Relaxed structures from a DFT study of an adlayer of N(CH3)2 on Al/Cu-terminated η2-CuAl(001) (axes b < c < a)

They can include metastable forms and reference structures, such as a clean host or a free molecule. Learned potentials proposed many of the starting structures, and made any amorphous part.

A slab (Al60C2Cu55H6N), relaxed in rev-vdW-DF2 with the first 80 atoms held:
124
Lattice="11.861 0 0 -5.7262 10.3872 0 0 0 30" pbc="T T F"
Al 3.222 1.439 6
Cu 5.719 1.651 6.026
Al -0.295 3.516 6
Cu 2.202 3.728 6.026
Al 8.048 5.594 6
Cu -1.315 5.806 6.026
Al 4.531 7.671 6
Cu 7.028 7.883 6.026
Al 1.013 9.749 6
Cu 3.511 9.961 6.026
Al 8.217 1.863 6.053
Al 4.699 3.94 6.053
Al 1.182 6.018 6.053
Al -2.335 8.095 6.053
Al 6.008 10.173 6.053
Cu 1.074 1.818 7.314
Cu 9.417 3.895 7.314
Cu 5.9 5.973 7.314
Cu 2.382 8.05 7.314
Cu -1.135 10.128 7.314
Cu 10.333 1.429 7.399
Cu 6.815 3.507 7.399
Cu 3.298 5.584 7.399
Cu -0.219 7.662 7.399
Cu -3.737 9.739 7.399
Al 5.745 1.694 8.638
Al 2.228 3.772 8.638
Al -1.29 5.849 8.638
Al 7.054 7.926 8.638
Al 3.536 10.004 8.638
Al 2.954 0.985 8.86
Al -0.563 3.063 8.86
Al 7.78 5.14 8.86
Al 4.263 7.217 8.86
Al 0.745 9.295 8.86
Al 0.163 0.276 9.083
Al 8.507 2.353 9.083
Al 4.989 4.431 9.083
Al 1.472 6.508 9.083
Al -2.046 8.586 9.083
Cu 7.436 0.541 10.321
Cu 3.919 2.618 10.321
Cu 0.401 4.696 10.321
Cu -3.116 6.773 10.321
Cu 5.227 8.851 10.321
Cu 4.834 0.152 10.406
Cu 1.317 2.229 10.406
Cu -2.201 4.307 10.406
Cu 6.143 6.384 10.406
Cu 2.625 8.462 10.406
Al 9.552 0.107 11.668
Cu 0.189 0.319 11.694
Al 2.686 0.531 11.72
Al 6.035 2.185 11.668
Cu 8.532 2.397 11.694
Al -0.832 2.608 11.72
Al 2.517 4.262 11.668
Cu 5.015 4.474 11.694
Al 7.512 4.686 11.72
Al -1 6.34 11.668
Cu 1.497 6.551 11.694
Al 3.995 6.763 11.72
Al -4.518 8.417 11.668
Cu -2.02 8.629 11.694
Al 0.477 8.841 11.72
Cu 7.404 0.486 12.982
Cu 3.886 2.564 12.982
Cu 0.369 4.641 12.982
Cu -3.148 6.718 12.982
Cu 5.195 8.796 12.982
Cu 4.802 0.097 13.067
Cu 1.284 2.175 13.067
Cu -2.233 4.252 13.067
Cu 6.111 6.33 13.067
Cu 2.593 8.407 13.067
Al 0.214 0.362 14.305
Al 8.557 2.44 14.305
Al 5.04 4.517 14.305
Al 1.523 6.595 14.305
Al -1.995 8.672 14.305
Al 5.789 1.759 14.534
Al 2.27 3.833 14.536
Al -1.242 5.915 14.544
Al 7.136 8.009 14.494
Al 3.51 10.036 14.584
Al -0.524 3.123 14.716
Al 4.302 7.222 14.712
Al 2.973 1.028 14.788
Al 7.806 5.19 14.757
Al 0.756 9.372 14.787
Cu 10.276 1.31 15.945
Cu 5.452 9.226 15.979
Cu 6.713 3.366 16.074
Cu 3.211 5.446 16.069
Cu -0.271 7.533 16.097
Cu -3.888 9.619 16.147
Cu 4.142 3.029 16.206
Cu 0.676 5.136 16.184
Cu -2.837 7.218 16.181
Cu 7.76 0.982 16.277
Al 8.949 3.098 17.023
Al 5.393 5.146 17.125
Al 1.949 7.281 17.128
Al -1.609 9.309 17.113
Cu -0.474 3.192 17.197
Cu 4.353 7.398 17.207
Al 6.807 7.531 17.203
Cu 2.952 1.093 17.328
Al 5.501 1.295 17.304
Al 1.928 3.286 17.28
Cu 7.87 5.301 17.257
Al -1.502 5.459 17.312
Cu 0.937 9.479 17.317
Al 0.261 0.754 17.533
Al 3.632 9.815 17.603
N 10.76 0.131 18.988
H 9.883 2.063 19.223
H 5.898 8.603 19.367
C 10.252 1.231 19.841
C 5.544 9.486 19.92
H 9.425 0.874 20.48
H -0.81 1.627 20.492
H 6.38 9.887 20.519
H 4.75 9.149 20.61

A slab (Al60C2Cu55H6N), relaxed in rev-vdW-DF2 with the first 80 atoms held:
124
Lattice="11.861 0 0 -5.7262 10.3872 0 0 0 30" pbc="T T F"
Al 3.222 1.439 6
Cu 5.719 1.651 6.026
Al -0.295 3.516 6
Cu 2.202 3.728 6.026
Al 8.048 5.594 6
Cu -1.315 5.806 6.026
Al 4.531 7.671 6
Cu 7.028 7.883 6.026
Al 1.013 9.749 6
Cu 3.511 9.961 6.026
Al 8.217 1.863 6.053
Al 4.699 3.94 6.053
Al 1.182 6.018 6.053
Al -2.335 8.095 6.053
Al 6.008 10.173 6.053
Cu 1.074 1.818 7.314
Cu 9.417 3.895 7.314
Cu 5.9 5.973 7.314
Cu 2.382 8.05 7.314
Cu -1.135 10.128 7.314
Cu 10.333 1.429 7.399
Cu 6.815 3.507 7.399
Cu 3.298 5.584 7.399
Cu -0.219 7.662 7.399
Cu -3.737 9.739 7.399
Al 5.745 1.694 8.638
Al 2.228 3.772 8.638
Al -1.29 5.849 8.638
Al 7.054 7.926 8.638
Al 3.536 10.004 8.638
Al 2.954 0.985 8.86
Al -0.563 3.063 8.86
Al 7.78 5.14 8.86
Al 4.263 7.217 8.86
Al 0.745 9.295 8.86
Al 0.163 0.276 9.083
Al 8.507 2.353 9.083
Al 4.989 4.431 9.083
Al 1.472 6.508 9.083
Al -2.046 8.586 9.083
Cu 7.436 0.541 10.321
Cu 3.919 2.618 10.321
Cu 0.401 4.696 10.321
Cu -3.116 6.773 10.321
Cu 5.227 8.851 10.321
Cu 4.834 0.152 10.406
Cu 1.317 2.229 10.406
Cu -2.201 4.307 10.406
Cu 6.143 6.384 10.406
Cu 2.625 8.462 10.406
Al 9.552 0.107 11.668
Cu 0.189 0.319 11.694
Al 2.686 0.531 11.72
Al 6.035 2.185 11.668
Cu 8.532 2.397 11.694
Al -0.832 2.608 11.72
Al 2.517 4.262 11.668
Cu 5.015 4.474 11.694
Al 7.512 4.686 11.72
Al -1 6.34 11.668
Cu 1.497 6.551 11.694
Al 3.995 6.763 11.72
Al -4.518 8.417 11.668
Cu -2.02 8.629 11.694
Al 0.477 8.841 11.72
Cu 7.404 0.486 12.982
Cu 3.886 2.564 12.982
Cu 0.369 4.641 12.982
Cu -3.148 6.718 12.982
Cu 5.195 8.796 12.982
Cu 4.802 0.097 13.067
Cu 1.284 2.175 13.067
Cu -2.233 4.252 13.067
Cu 6.111 6.33 13.067
Cu 2.593 8.407 13.067
Al 0.214 0.362 14.305
Al 8.557 2.44 14.305
Al 5.04 4.517 14.305
Al 1.523 6.595 14.305
Al -1.995 8.672 14.305
Al 2.276 3.841 14.526
Al -1.25 5.917 14.534
Al 7.094 7.994 14.534
Al 3.574 10.08 14.525
Al 5.757 1.714 14.604
Al 2.949 1.042 14.735
Al 0.798 9.317 14.735
Al -0.533 3.114 14.755
Al 7.815 5.199 14.754
Al 4.293 7.268 14.755
Cu 6.743 3.383 16.038
Cu 10.248 1.296 16.073
Cu 3.224 5.445 16.074
Cu -0.304 7.53 16.073
Cu -3.81 9.601 16.073
Cu 7.666 0.995 16.172
Cu 4.207 3.038 16.173
Cu 0.666 5.134 16.173
Cu -2.848 7.226 16.193
Cu 5.484 9.294 16.173
Al 0.595 0.997 17.111
Al 8.925 3.073 17.135
Al 5.418 5.143 17.139
Al 1.896 7.234 17.111
Al -1.588 9.36 17.124
Cu 3.063 1.152 17.227
Cu 0.841 9.469 17.225
Cu -0.464 3.22 17.26
Al 2.021 3.383 17.29
Cu 7.876 5.301 17.261
Al -1.512 5.463 17.306
Cu 4.355 7.379 17.26
Al 6.824 7.545 17.305
Al 3.297 9.634 17.289
Al 5.572 1.397 17.656
N 5.98 2.084 19.323
H 7.975 2.843 19.51
H 5.701 4.201 19.504
H 7.802 1.055 19.563
H 4.21 3.197 19.563
C 7.315 1.996 19.858
C 5.27 3.218 19.856
H 7.314 2.055 20.962
H 5.325 3.25 20.96

A slab (Al60C2Cu55H6N), relaxed in rev-vdW-DF2 with the first 80 atoms held:
124
Lattice="11.861 0 0 -5.7262 10.3872 0 0 0 30" pbc="T T F"
Al 3.222 1.439 6
Cu 5.719 1.651 6.026
Al -0.295 3.516 6
Cu 2.202 3.728 6.026
Al 8.048 5.594 6
Cu -1.315 5.806 6.026
Al 4.531 7.671 6
Cu 7.028 7.883 6.026
Al 1.013 9.749 6
Cu 3.511 9.961 6.026
Al 8.217 1.863 6.053
Al 4.699 3.94 6.053
Al 1.182 6.018 6.053
Al -2.335 8.095 6.053
Al 6.008 10.173 6.053
Cu 1.074 1.818 7.314
Cu 9.417 3.895 7.314
Cu 5.9 5.973 7.314
Cu 2.382 8.05 7.314
Cu -1.135 10.128 7.314
Cu 10.333 1.429 7.399
Cu 6.815 3.507 7.399
Cu 3.298 5.584 7.399
Cu -0.219 7.662 7.399
Cu -3.737 9.739 7.399
Al 5.745 1.694 8.638
Al 2.228 3.772 8.638
Al -1.29 5.849 8.638
Al 7.054 7.926 8.638
Al 3.536 10.004 8.638
Al 2.954 0.985 8.86
Al -0.563 3.063 8.86
Al 7.78 5.14 8.86
Al 4.263 7.217 8.86
Al 0.745 9.295 8.86
Al 0.163 0.276 9.083
Al 8.507 2.353 9.083
Al 4.989 4.431 9.083
Al 1.472 6.508 9.083
Al -2.046 8.586 9.083
Cu 7.436 0.541 10.321
Cu 3.919 2.618 10.321
Cu 0.401 4.696 10.321
Cu -3.116 6.773 10.321
Cu 5.227 8.851 10.321
Cu 4.834 0.152 10.406
Cu 1.317 2.229 10.406
Cu -2.201 4.307 10.406
Cu 6.143 6.384 10.406
Cu 2.625 8.462 10.406
Al 9.552 0.107 11.668
Cu 0.189 0.319 11.694
Al 2.686 0.531 11.72
Al 6.035 2.185 11.668
Cu 8.532 2.397 11.694
Al -0.832 2.608 11.72
Al 2.517 4.262 11.668
Cu 5.015 4.474 11.694
Al 7.512 4.686 11.72
Al -1 6.34 11.668
Cu 1.497 6.551 11.694
Al 3.995 6.763 11.72
Al -4.518 8.417 11.668
Cu -2.02 8.629 11.694
Al 0.477 8.841 11.72
Cu 7.404 0.486 12.982
Cu 3.886 2.564 12.982
Cu 0.369 4.641 12.982
Cu -3.148 6.718 12.982
Cu 5.195 8.796 12.982
Cu 4.802 0.097 13.067
Cu 1.284 2.175 13.067
Cu -2.233 4.252 13.067
Cu 6.111 6.33 13.067
Cu 2.593 8.407 13.067
Al 0.214 0.362 14.305
Al 8.557 2.44 14.305
Al 5.04 4.517 14.305
Al 1.523 6.595 14.305
Al -1.995 8.672 14.305
Al 5.794 1.764 14.526
Al 2.267 3.839 14.534
Al -1.249 5.917 14.534
Al 7.091 8.003 14.525
Al 3.548 10.024 14.605
Al 4.315 7.24 14.735
Al 0.74 9.352 14.735
Al 2.984 1.037 14.755
Al -0.529 3.122 14.754
Al 7.811 5.191 14.755
Cu 10.261 1.305 16.038
Cu 6.742 3.368 16.073
Cu 3.213 5.453 16.073
Cu -0.292 7.523 16.073
Cu -3.821 9.607 16.073
Cu 7.725 0.961 16.173
Cu 4.184 3.057 16.173
Cu 0.67 5.149 16.193
Cu -2.859 7.217 16.173
Cu 5.457 9.305 16.171
Al 0.582 0.996 17.136
Al 8.936 3.066 17.138
Al 5.413 5.157 17.111
Al 1.93 7.282 17.124
Al -1.613 9.307 17.111
Cu 4.358 7.392 17.225
Cu 0.855 9.462 17.227
Cu 3.053 1.143 17.26
Al 5.539 1.306 17.29
Cu -0.467 3.224 17.262
Al 2.006 3.386 17.306
Cu 7.872 5.302 17.26
Al -1.519 5.468 17.305
Al 6.814 7.557 17.289
Al 3.364 9.707 17.657
N 9.503 0.009 19.323
H -0.367 0.779 19.506
H 9.224 2.125 19.506
H 7.733 1.122 19.562
H 5.604 9.375 19.555
C 8.792 1.142 19.856
C 5.114 10.313 19.853
H 8.847 1.172 20.961
H 5.116 10.369 20.958

A slab (Al60C2Cu55H6N), relaxed in rev-vdW-DF2 with the first 80 atoms held:
124
Lattice="11.861 0 0 -5.7262 10.3872 0 0 0 30" pbc="T T F"
Al 3.222 1.439 6
Cu 5.719 1.651 6.026
Al -0.295 3.516 6
Cu 2.202 3.728 6.026
Al 8.048 5.594 6
Cu -1.315 5.806 6.026
Al 4.531 7.671 6
Cu 7.028 7.883 6.026
Al 1.013 9.749 6
Cu 3.511 9.961 6.026
Al 8.217 1.863 6.053
Al 4.699 3.94 6.053
Al 1.182 6.018 6.053
Al -2.335 8.095 6.053
Al 6.008 10.173 6.053
Cu 1.074 1.818 7.314
Cu 9.417 3.895 7.314
Cu 5.9 5.973 7.314
Cu 2.382 8.05 7.314
Cu -1.135 10.128 7.314
Cu 10.333 1.429 7.399
Cu 6.815 3.507 7.399
Cu 3.298 5.584 7.399
Cu -0.219 7.662 7.399
Cu -3.737 9.739 7.399
Al 5.745 1.694 8.638
Al 2.228 3.772 8.638
Al -1.29 5.849 8.638
Al 7.054 7.926 8.638
Al 3.536 10.004 8.638
Al 2.954 0.985 8.86
Al -0.563 3.063 8.86
Al 7.78 5.14 8.86
Al 4.263 7.217 8.86
Al 0.745 9.295 8.86
Al 0.163 0.276 9.083
Al 8.507 2.353 9.083
Al 4.989 4.431 9.083
Al 1.472 6.508 9.083
Al -2.046 8.586 9.083
Cu 7.436 0.541 10.321
Cu 3.919 2.618 10.321
Cu 0.401 4.696 10.321
Cu -3.116 6.773 10.321
Cu 5.227 8.851 10.321
Cu 4.834 0.152 10.406
Cu 1.317 2.229 10.406
Cu -2.201 4.307 10.406
Cu 6.143 6.384 10.406
Cu 2.625 8.462 10.406
Al 9.552 0.107 11.668
Cu 0.189 0.319 11.694
Al 2.686 0.531 11.72
Al 6.035 2.185 11.668
Cu 8.532 2.397 11.694
Al -0.832 2.608 11.72
Al 2.517 4.262 11.668
Cu 5.015 4.474 11.694
Al 7.512 4.686 11.72
Al -1 6.34 11.668
Cu 1.497 6.551 11.694
Al 3.995 6.763 11.72
Al -4.518 8.417 11.668
Cu -2.02 8.629 11.694
Al 0.477 8.841 11.72
Cu 7.404 0.486 12.982
Cu 3.886 2.564 12.982
Cu 0.369 4.641 12.982
Cu -3.148 6.718 12.982
Cu 5.195 8.796 12.982
Cu 4.802 0.097 13.067
Cu 1.284 2.175 13.067
Cu -2.233 4.252 13.067
Cu 6.111 6.33 13.067
Cu 2.593 8.407 13.067
Al 0.214 0.362 14.305
Al 8.557 2.44 14.305
Al 5.04 4.517 14.305
Al 1.523 6.595 14.305
Al -1.995 8.672 14.305
Al 2.276 3.841 14.525
Al -1.25 5.917 14.534
Al 7.094 7.994 14.534
Al 3.573 10.08 14.526
Al 5.757 1.714 14.605
Al 2.949 1.042 14.735
Al 0.798 9.318 14.735
Al -0.534 3.114 14.755
Al 7.815 5.199 14.755
Al 4.293 7.268 14.755
Cu 6.742 3.383 16.039
Cu 10.248 1.297 16.073
Cu 3.223 5.446 16.073
Cu -0.305 7.53 16.073
Cu -3.811 9.601 16.073
Cu 7.665 0.996 16.174
Cu 4.207 3.039 16.173
Cu 0.666 5.135 16.174
Cu -2.849 7.226 16.193
Cu 5.484 9.294 16.173
Al 0.595 0.997 17.111
Al 8.924 3.074 17.135
Al 5.417 5.143 17.138
Al 1.895 7.235 17.111
Al -1.589 9.36 17.124
Cu 3.062 1.153 17.225
Cu 0.84 9.47 17.226
Cu -0.465 3.221 17.26
Al 2.02 3.383 17.289
Cu 7.875 5.301 17.263
Al -1.512 5.464 17.306
Cu 4.354 7.38 17.26
Al 6.823 7.545 17.305
Al 3.296 9.635 17.29
Al 5.57 1.398 17.657
N 5.97 2.082 19.327
H 7.956 2.861 19.526
H 5.669 4.194 19.519
H 7.801 1.07 19.564
H 4.188 3.176 19.567
C 7.304 2.004 19.865
C 5.247 3.205 19.864
H 7.299 2.054 20.971
H 5.298 3.23 20.969

A slab (Al60C4Cu55H12N2), relaxed in rev-vdW-DF2 with the first 80 atoms held:
133
Lattice="11.861 0 0 -5.7262 10.3872 0 0 0 30" pbc="T T F"
Al 3.222 1.439 6
Cu 5.719 1.651 6.026
Al -0.295 3.516 6
Cu 2.202 3.728 6.026
Al 8.048 5.594 6
Cu -1.315 5.806 6.026
Al 4.531 7.671 6
Cu 7.028 7.883 6.026
Al 1.013 9.749 6
Cu 3.511 9.961 6.026
Al 8.217 1.863 6.053
Al 4.699 3.94 6.053
Al 1.182 6.018 6.053
Al -2.335 8.095 6.053
Al 6.008 10.173 6.053
Cu 1.074 1.818 7.314
Cu 9.417 3.895 7.314
Cu 5.9 5.973 7.314
Cu 2.382 8.05 7.314
Cu -1.135 10.128 7.314
Cu 10.333 1.429 7.399
Cu 6.815 3.507 7.399
Cu 3.298 5.584 7.399
Cu -0.219 7.662 7.399
Cu -3.737 9.739 7.399
Al 5.745 1.694 8.638
Al 2.228 3.772 8.638
Al -1.29 5.849 8.638
Al 7.054 7.926 8.638
Al 3.536 10.004 8.638
Al 2.954 0.985 8.86
Al -0.563 3.063 8.86
Al 7.78 5.14 8.86
Al 4.263 7.217 8.86
Al 0.745 9.295 8.86
Al 0.163 0.276 9.083
Al 8.507 2.353 9.083
Al 4.989 4.431 9.083
Al 1.472 6.508 9.083
Al -2.046 8.586 9.083
Cu 7.436 0.541 10.321
Cu 3.919 2.618 10.321
Cu 0.401 4.696 10.321
Cu -3.116 6.773 10.321
Cu 5.227 8.851 10.321
Cu 4.834 0.152 10.406
Cu 1.317 2.229 10.406
Cu -2.201 4.307 10.406
Cu 6.143 6.384 10.406
Cu 2.625 8.462 10.406
Al 9.552 0.107 11.668
Cu 0.189 0.319 11.694
Al 2.686 0.531 11.72
Al 6.035 2.185 11.668
Cu 8.532 2.397 11.694
Al -0.832 2.608 11.72
Al 2.517 4.262 11.668
Cu 5.015 4.474 11.694
Al 7.512 4.686 11.72
Al -1 6.34 11.668
Cu 1.497 6.551 11.694
Al 3.995 6.763 11.72
Al -4.518 8.417 11.668
Cu -2.02 8.629 11.694
Al 0.477 8.841 11.72
Cu 7.404 0.486 12.982
Cu 3.886 2.564 12.982
Cu 0.369 4.641 12.982
Cu -3.148 6.718 12.982
Cu 5.195 8.796 12.982
Cu 4.802 0.097 13.067
Cu 1.284 2.175 13.067
Cu -2.233 4.252 13.067
Cu 6.111 6.33 13.067
Cu 2.593 8.407 13.067
Al 0.214 0.362 14.305
Al 8.557 2.44 14.305
Al 5.04 4.517 14.305
Al 1.523 6.595 14.305
Al -1.995 8.672 14.305
Al 5.785 1.763 14.54
Al -1.253 5.964 14.504
Al 7.137 8.014 14.504
Al 2.265 3.74 14.602
Al 3.491 10.022 14.602
Al -0.574 3.109 14.672
Al 4.308 7.231 14.672
Al 3.003 1.014 14.81
Al 7.805 5.183 14.756
Al 0.747 9.351 14.81
Cu 10.278 1.295 15.946
Cu 3.208 5.471 15.946
Cu 0.626 5.063 15.977
Cu 5.44 9.225 15.977
Cu 6.721 3.347 16.088
Cu -2.841 7.239 16.2
Cu -0.234 7.479 16.179
Cu -3.89 9.639 16.178
Cu 7.741 0.943 16.301
Cu 4.123 3.08 16.301
Al 8.98 3.065 17.029
Al 5.385 5.189 17.029
Cu -0.358 3.132 17.14
Cu 4.225 7.431 17.14
Al -1.599 9.343 17.089
Cu 7.871 5.293 17.247
Al -1.496 5.404 17.197
Al 6.764 7.531 17.197
Cu 2.803 1.268 17.341
Al 5.486 1.256 17.292
Cu 1.064 9.3 17.342
Al 0.237 0.726 17.565
Al 2.022 3.768 17.627
Al 1.83 6.792 17.565
Al 3.631 9.822 17.626
N 10.741 0.111 19.017
N 1.946 5.306 19.017
H 9.911 2.062 19.252
H 4.056 5.517 19.252
H -0.145 5.094 19.379
H 5.836 8.564 19.379
C 10.25 1.217 19.87
C 0.792 5.228 19.94
C 3.151 5.41 19.87
C 5.503 9.45 19.94
H 9.407 0.879 20.498
H -0.808 1.59 20.532
H 3.26 4.511 20.502
H 0.713 6.152 20.541
H 3.092 6.295 20.529
H 6.35 9.826 20.54
H 0.895 4.371 20.63
H 4.702 9.127 20.63

A slab (Al60C4Cu55H12N2), relaxed in rev-vdW-DF2 with the first 80 atoms held:
133
Lattice="11.861 0 0 -5.7262 10.3872 0 0 0 30" pbc="T T F"
Al 3.222 1.439 6
Cu 5.719 1.651 6.026
Al -0.295 3.516 6
Cu 2.202 3.728 6.026
Al 8.048 5.594 6
Cu -1.315 5.806 6.026
Al 4.531 7.671 6
Cu 7.028 7.883 6.026
Al 1.013 9.749 6
Cu 3.511 9.961 6.026
Al 8.217 1.863 6.053
Al 4.699 3.94 6.053
Al 1.182 6.018 6.053
Al -2.335 8.095 6.053
Al 6.008 10.173 6.053
Cu 1.074 1.818 7.314
Cu 9.417 3.895 7.314
Cu 5.9 5.973 7.314
Cu 2.382 8.05 7.314
Cu -1.135 10.128 7.314
Cu 10.333 1.429 7.399
Cu 6.815 3.507 7.399
Cu 3.298 5.584 7.399
Cu -0.219 7.662 7.399
Cu -3.737 9.739 7.399
Al 5.745 1.694 8.638
Al 2.228 3.772 8.638
Al -1.29 5.849 8.638
Al 7.054 7.926 8.638
Al 3.536 10.004 8.638
Al 2.954 0.985 8.86
Al -0.563 3.063 8.86
Al 7.78 5.14 8.86
Al 4.263 7.217 8.86
Al 0.745 9.295 8.86
Al 0.163 0.276 9.083
Al 8.507 2.353 9.083
Al 4.989 4.431 9.083
Al 1.472 6.508 9.083
Al -2.046 8.586 9.083
Cu 7.436 0.541 10.321
Cu 3.919 2.618 10.321
Cu 0.401 4.696 10.321
Cu -3.116 6.773 10.321
Cu 5.227 8.851 10.321
Cu 4.834 0.152 10.406
Cu 1.317 2.229 10.406
Cu -2.201 4.307 10.406
Cu 6.143 6.384 10.406
Cu 2.625 8.462 10.406
Al 9.552 0.107 11.668
Cu 0.189 0.319 11.694
Al 2.686 0.531 11.72
Al 6.035 2.185 11.668
Cu 8.532 2.397 11.694
Al -0.832 2.608 11.72
Al 2.517 4.262 11.668
Cu 5.015 4.474 11.694
Al 7.512 4.686 11.72
Al -1 6.34 11.668
Cu 1.497 6.551 11.694
Al 3.995 6.763 11.72
Al -4.518 8.417 11.668
Cu -2.02 8.629 11.694
Al 0.477 8.841 11.72
Cu 7.404 0.486 12.982
Cu 3.886 2.564 12.982
Cu 0.369 4.641 12.982
Cu -3.148 6.718 12.982
Cu 5.195 8.796 12.982
Cu 4.802 0.097 13.067
Cu 1.284 2.175 13.067
Cu -2.233 4.252 13.067
Cu 6.111 6.33 13.067
Cu 2.593 8.407 13.067
Al 0.214 0.362 14.305
Al 8.557 2.44 14.305
Al 5.04 4.517 14.305
Al 1.523 6.595 14.305
Al -1.995 8.672 14.305
Al 2.253 3.887 14.503
Al 7.074 8.037 14.493
Al 3.576 10.085 14.546
Al 5.776 1.662 14.618
Al -1.248 5.853 14.578
Al 2.93 1.002 14.742
Al 7.772 5.185 14.66
Al 0.823 9.348 14.75
Al -0.509 3.103 14.778
Al 4.293 7.247 14.781
Cu 6.744 3.402 15.944
Cu 4.131 2.966 15.996
Cu -2.919 7.136 15.965
Cu -0.312 7.576 15.962
Cu 10.271 1.295 16.104
Cu -3.778 9.522 16.146
Cu 3.255 5.39 16.153
Cu 5.461 9.274 16.21
Cu 7.68 1.069 16.294
Cu 0.634 5.2 16.277
Al 8.994 3.172 17.031
Al 1.859 7.312 17.016
Al 0.659 0.97 17.105
Cu 7.86 5.282 17.136
Cu 3.271 0.927 17.243
Al 2.03 3.305 17.196
Al 6.738 7.404 17.164
Cu 0.58 9.673 17.226
Cu -0.442 3.271 17.301
Cu 4.307 7.312 17.312
Al 3.228 9.624 17.3
Al 5.362 4.798 17.499
Al -1.52 5.775 17.564
Al -1.76 8.797 17.576
Al 5.596 1.799 17.651
N 5.479 3.371 19.009
N -1.606 7.28 18.997
H 0.504 7.505 19.219
H 3.384 3.155 19.347
H 7.583 3.606 19.269
H -3.69 7.035 19.371
C -0.394 7.38 19.841
C 4.312 3.314 19.916
C 6.67 3.514 19.877
C -2.752 7.168 19.928
H 6.773 2.639 20.543
H 4.217 4.256 20.485
H 6.592 4.421 20.504
H -0.272 6.469 20.454
H -0.454 8.252 20.517
H 4.409 2.479 20.633
H -2.631 6.297 20.598
H -2.835 8.076 20.553

A slab (Al60C4Cu55H12N2), relaxed in rev-vdW-DF2 with the first 80 atoms held:
133
Lattice="11.861 0 0 -5.7262 10.3872 0 0 0 30" pbc="T T F"
Al 3.222 1.439 6
Cu 5.719 1.651 6.026
Al -0.295 3.516 6
Cu 2.202 3.728 6.026
Al 8.048 5.594 6
Cu -1.315 5.806 6.026
Al 4.531 7.671 6
Cu 7.028 7.883 6.026
Al 1.013 9.749 6
Cu 3.511 9.961 6.026
Al 8.217 1.863 6.053
Al 4.699 3.94 6.053
Al 1.182 6.018 6.053
Al -2.335 8.095 6.053
Al 6.008 10.173 6.053
Cu 1.074 1.818 7.314
Cu 9.417 3.895 7.314
Cu 5.9 5.973 7.314
Cu 2.382 8.05 7.314
Cu -1.135 10.128 7.314
Cu 10.333 1.429 7.399
Cu 6.815 3.507 7.399
Cu 3.298 5.584 7.399
Cu -0.219 7.662 7.399
Cu -3.737 9.739 7.399
Al 5.745 1.694 8.638
Al 2.228 3.772 8.638
Al -1.29 5.849 8.638
Al 7.054 7.926 8.638
Al 3.536 10.004 8.638
Al 2.954 0.985 8.86
Al -0.563 3.063 8.86
Al 7.78 5.14 8.86
Al 4.263 7.217 8.86
Al 0.745 9.295 8.86
Al 0.163 0.276 9.083
Al 8.507 2.353 9.083
Al 4.989 4.431 9.083
Al 1.472 6.508 9.083
Al -2.046 8.586 9.083
Cu 7.436 0.541 10.321
Cu 3.919 2.618 10.321
Cu 0.401 4.696 10.321
Cu -3.116 6.773 10.321
Cu 5.227 8.851 10.321
Cu 4.834 0.152 10.406
Cu 1.317 2.229 10.406
Cu -2.201 4.307 10.406
Cu 6.143 6.384 10.406
Cu 2.625 8.462 10.406
Al 9.552 0.107 11.668
Cu 0.189 0.319 11.694
Al 2.686 0.531 11.72
Al 6.035 2.185 11.668
Cu 8.532 2.397 11.694
Al -0.832 2.608 11.72
Al 2.517 4.262 11.668
Cu 5.015 4.474 11.694
Al 7.512 4.686 11.72
Al -1 6.34 11.668
Cu 1.497 6.551 11.694
Al 3.995 6.763 11.72
Al -4.518 8.417 11.668
Cu -2.02 8.629 11.694
Al 0.477 8.841 11.72
Cu 7.404 0.486 12.982
Cu 3.886 2.564 12.982
Cu 0.369 4.641 12.982
Cu -3.148 6.718 12.982
Cu 5.195 8.796 12.982
Cu 4.802 0.097 13.067
Cu 1.284 2.175 13.067
Cu -2.233 4.252 13.067
Cu 6.111 6.33 13.067
Cu 2.593 8.407 13.067
Al 0.214 0.362 14.305
Al 8.557 2.44 14.305
Al 5.04 4.517 14.305
Al 1.523 6.595 14.305
Al -1.995 8.672 14.305
Al -1.22 5.967 14.45
Al 5.785 1.757 14.536
Al 3.572 10.069 14.536
Al 2.282 3.767 14.592
Al 7.023 7.972 14.592
Al 3.026 1.041 14.747
Al -0.581 3.092 14.709
Al 7.815 5.139 14.709
Al 4.277 7.308 14.748
Al 0.759 9.319 14.805
Cu 0.631 5.073 15.974
Cu 3.249 5.486 15.967
Cu -2.897 7.157 15.974
Cu -3.799 9.649 15.967
Cu 10.226 1.279 16.064
Cu 6.735 3.341 16.064
Cu 7.647 0.898 16.232
Cu -0.329 7.475 16.183
Cu 4.167 3.105 16.282
Cu 5.534 9.303 16.282
Al 0.601 1.067 17.041
Al 5.471 5.197 17.041
Al 8.908 3.033 17.134
Al -1.545 5.417 17.104
Cu -0.462 3.221 17.198
Cu 7.871 5.305 17.199
Al 5.409 1.133 17.256
Cu 2.987 1.227 17.259
Cu 4.458 7.363 17.259
Al 3.207 9.438 17.255
Cu 0.739 9.284 17.378
Al 1.838 6.822 17.527
Al -1.948 9.058 17.527
Al 2.024 3.755 17.591
Al 7.138 7.74 17.591
N 1.94 5.328 18.981
N -3.306 8.427 18.981
H 4.048 5.509 19.249
H -4.168 10.36 19.249
H -0.156 5.133 19.314
H -2.46 6.499 19.313
C 0.772 5.271 19.888
C 3.133 5.419 19.853
C -2.79 7.377 19.888
C -3.804 9.515 19.853
H 3.217 4.521 20.491
H 0.691 6.204 20.476
H 3.077 6.307 20.508
H -1.936 7.758 20.477
H -4.631 9.154 20.49
H -3 9.896 20.509
H 0.858 4.423 20.592
H -3.575 7.041 20.59
